First-principles data

With hybrid DFT (HSE06), we obtain for a neutral O vacancy (site 1 of 8) in Mg3Ga2GeO8 (space group Cm, No. 8) (28-atom cell) a computed widest gap near the Fermi level of 2.834 eV and a computed gap between filled and empty levels of 2.834 eV.

Calculations on KZnP (space group P63/mmc, No. 194) with ωB97X yield a computed widest gap near the Fermi level of 5.958 eV and a computed gap between filled and empty levels of 5.958 eV.